DFT results

We ran r2SCAN+rVV10 on Mg2ZrN2 (space group P-3m1) and found that its average Bader volume per Mg atom is 12.5 Å³, its average Bader volume per Zr atom is 10.7 Å³ and its average Bader volume per N atom is 16.2 Å³.